* zincblende ZnS in No. 216, +3% biaxial strain in the (001) plane, other dimensions held: GGA-PBEsol mean electron mass 0.16 electron masses [observed: unstrained ZnS (cubic, F-43m): electron mass 0.34 m_e]
* rocksalt BaS: PW91 mean electron mass 0.45 electron masses
* calcite-type ScBO3: r²SCAN mean electron mass 1.48 electron masses
* zinc-blende AlP in F-43m, at 6 GPa: WC mean electron mass 0.30 electron masses
* zincblende GaP in No. 216, -1.5% biaxial strain in the (001) plane: GGA-PBE mean electron mass 0.32 electron masses [observed: GaP (F-43m): electron mass 0.25 m_e (n-type, cyclotron mass, B along [100], pulsed-field cyclotron resonance)]
* Al3NP2 in No. 156: TPSS mean electron mass 0.19 electron masses
* ZnMgO2 in No. 156: GGA-PBEsol mean electron mass 0.24 electron masses
* LiNa2F3 in No. 71: PBE+D3(BJ) mean electron mass 0.62 electron masses
* ScInN2 in R3m: revPBE mean electron mass 0.21 electron masses
* NaNO2 in No. 44, -0.5% biaxial strain in the (010) plane: GLLB-SC mean electron mass 4.02 electron masses
* zinc-blende BP in F-43m, at 6 GPa: PBE+D4 mean electron mass 0.30 electron masses [observed: BP (zincblende, F-43m) at ambient pressure: electron mass 0.67 m_e (300 K)]
* AlB2N2P in No. 119, -1.2% uniaxial strain along [100]: r²SCAN mean electron mass 0.34 electron masses